Computed values

With Quantum ESPRESSO (PBE), we obtain for a 20 µm thick 2H-C layer doped at 2.8 × 10¹⁶ cm⁻³ (remark: an upper limit) a log10 of the tunnelling current at breakdown of -20 A/cm².